formula & space group & method & remark & formation energy per atom [eV atom⁻¹] \\
\hline
monoclinic In$_3$SbSe$_3$Te$_3$ & Cm, No. 8 & PBE & doubtful: it includes the strain energy of another functional's geometry & -0.30 \\
tetragonal Sn$_2$MnBa & I4/mmm, No. 139 & PBEsol & - & -0.18 \\
hexagonal Cu$_5$Co$_3$Ru$_2$ & P-6m2, No. 187 & WC & doubtful: it includes the strain energy of another functional's geometry & 0.13 \\
CaTlNiO4 & P212121 & PBE+U & - & -1.60 \\